Calculated properties

reaction PhEt* → cyclo[C(CHCH3)CHCHCHCHCH]* + H* on Ru(10-11), PhEt: ethylbenzene | rev-vdW-DF2 (remark: this method missed its lab check) | intrinsic activation energy of the surface step, from the adsorbed reactant: 0.11 eV | energy of the activated complex relative to the reactant in the gas phase: -2.70 eV
*TiCl → *Ti + *Cl on TiSi2(021) (C49 phase, Si-terminated, a < c < b) | rev-vdW-DF2 (remark: this method missed its lab check; the surface itself rearranges) | intrinsic activation energy of the surface step, from the adsorbed reactant: 1.21 eV
ligand dissociation Ni(CH3N(CH3)CH2CHN(CH3)CH3)* → Ni* + CH3N(CH3)CH2CHN(CH3)CH3* on the mixed Al/Ni-terminated (110) face of NiAl | r2SCAN+rVV10//rev-vdW-DF2 (remark: the same calculation in rev-vdW-DF2 missed its lab check; the saddle has no imaginary mode on a rigid slab; DFT didn't follow the whole path) | intrinsic activation energy of the surface step, from the adsorbed reactant: 1.36 eV
dissociation of adsorbed Si2H6 into adsorbed SiH3SiH2 and H on F-precovered Mo(110) (7.1 F atoms per nm²), supercell area of 1.12 nm² | rev-vdW-DF2 (remark: this method missed its lab check on clean surfaces' barriers; the layer rearranges into a higher form than its reference, and a lower one may exist; an adsorbate has partly split; an adsorbed state may be short-lived; it may split as it lands; the barrier may be far too high, as the path may not begin at the reactant's lowest pose) | intrinsic activation energy of the surface step, from the adsorbed reactant: 0.42 eV
loss of one I atom from adsorbed SiH3I to the surface, forming SiH3* and I*, on Si-terminated Mo3Si(110) | r2SCAN+rVV10//rev-vdW-DF2 (remark: the same calculation in rev-vdW-DF2 missed its lab check; it probably has a faster way to split) | intrinsic activation energy of the surface step, from the adsorbed reactant: 0.04 eV | energy of the activated complex relative to the reactant in the gas phase: -1.79 eV
the reaction Ti(NH3)F2* → Ti(NH2)(HF)F* on N/Ti-terminated TiN(100) | RPBE//rev-vdW-DF2 (remark: probably too high; only an estimate, as no saddle converged) | intrinsic activation energy of the surface step, from the adsorbed reactant: 2.34 eV
CC(CF3)O* dissociation into CF3CO* and C* on Rh(211) | optB88-vdW//rev-vdW-DF2 (remark: the same calculation in rev-vdW-DF2 missed its lab check) | intrinsic activation energy of the surface step, from the adsorbed reactant: 1.08 eV
the reaction AlCl* → Al* + Cl* on Ir(111) | optB88-vdW//rev-vdW-DF2 (remark: the same calculation in rev-vdW-DF2 missed its lab check) | intrinsic activation energy of the surface step, from the adsorbed reactant: 1.29 eV | energy of the activated complex relative to the reactant in the gas phase: -2.21 eV
the reaction Si3H8* → SiH3SiH2* + SiH3* on Si-terminated tetragonal MoSi2(112) | rev-vdW-DF2 (remark: this method missed its lab check) | intrinsic activation energy of the surface step, from the adsorbed reactant: 0.53 eV | energy of the activated complex relative to the reactant in the gas phase: -0.02 eV
splitting of adsorbed SiHI2 into adsorbed SiHI and one iodine adatom on the silicon-terminated (210) face of TiSi (axis lengths b < c < a) | rev-vdW-DF2 (remark: this method missed its lab check; a bond is so stretched that an adsorbate may be little more than its pieces; the path may not begin at the reactant's pose) | intrinsic activation energy of the surface step, from the adsorbed reactant: 0.11 eV
reaction CH3F(a) → CH3(a) + F(a) on δ-Ni2Si(100), Ni termination, b < a < c axis convention | RPBE//rev-vdW-DF2 | intrinsic activation energy of the surface step, from the adsorbed reactant: 1.32 eV | energy of the activated complex relative to the reactant in the gas phase: 1.31 eV
loss of one H atom from surface-bound Ti(CH3CH(CH2)CH3)F3 yielding Ti(CH3C(CH2)CH3)F3 and H adsorbates on aluminum-terminated Al3Ti(110) | r2SCAN+rVV10//rev-vdW-DF2 (remark: the same calculation in rev-vdW-DF2 missed its lab check; the barrier may be too low, as DFT didn't follow the whole path; the top lies below the separated reactants or products) | intrinsic activation energy of the surface step, from the adsorbed reactant: 0.52 eV
reaction HCl* → Cl* + H* on Ni/Si-terminated NiSi(111) precovered with 2.6 Si per nm², supercell area of 1.16 nm² | rev-vdW-DF2 (remark: this method missed its lab check on clean surfaces' barriers) | intrinsic activation energy of the surface step, from the adsorbed reactant: 0.15 eV | reverse reaction barrier with respect to separately adsorbed products: 1.47 eV | energy of the activated complex relative to the reactant in the gas phase: -0.11 eV | ETS(covered) − ETS(clean), both relative to the gas phase: 0.12 eV
CCN* → CN* + C* on Si-terminated IrSi(011) (b < a < c setting) | RPBE//rev-vdW-DF2 | intrinsic activation energy of the surface step, from the adsorbed reactant: 1.61 eV
elementary step CH3CO* + * → CH3* + CO* on Pt(111) | r2SCAN+rVV10//rev-vdW-DF2 (remark: the same calculation in rev-vdW-DF2 missed its lab check) | intrinsic activation energy of the surface step, from the adsorbed reactant: 1.38 eV
the reaction BHCl2* → BCl2* + H* on Ni(111) | r2SCAN+rVV10//rev-vdW-DF2 (remark: the same calculation in rev-vdW-DF2 missed its lab check) | intrinsic activation energy of the surface step, from the adsorbed reactant: 0.31 eV | energy of the activated complex relative to the reactant in the gas phase: -1.61 eV
reaction Al(CH3CH(CH2)CH3)2(hfac)* → Al(CH3CH(CH2)CH3)(hfac)* + CH3CH(CH2)CH3* on Al-terminated θ-CuAl2(001), hfac: hexafluoroacetylacetonate | rev-vdW-DF2 (remark: this method missed its lab check; further bonds break past the saddle) | intrinsic activation energy of the surface step, from the adsorbed reactant: 0.56 eV | energy of the activated complex relative to the reactant in the gas phase: -2.13 eV
the reaction Ta(NH2)Br3* → Ta(HBr)(NH)Br2* on N-terminated ε-TaN(10-11) | RPBE//rev-vdW-DF2 (remark: only an estimate, as no saddle converged) | intrinsic activation energy of the surface step, from the adsorbed reactant: 1.68 eV
the reaction C2H6* → C2H5* + H* on Ru/Si-terminated CsCl-type RuSi(110) | rev-vdW-DF2 (remark: this method missed its lab check) | intrinsic activation energy of the surface step, from the adsorbed reactant: 0.99 eV | energy of the activated complex relative to the reactant in the gas phase: 0.74 eV
the reaction Mo(NH)F2* → MoF2* + NH* on Mo/N-terminated β-Mo2N(001) | RPBE//rev-vdW-DF2 | intrinsic activation energy of the surface step, from the adsorbed reactant: 1.33 eV
dissociation of adsorbed Al(N(CH3)2)Cl into adsorbed Al(N(CH3)2) and adsorbed Cl on the Al-terminated Al3Ta(110) surface | RPBE//rev-vdW-DF2 (remark: the top lies below the separated reactants or products) | intrinsic activation energy of the surface step, from the adsorbed reactant: 0.72 eV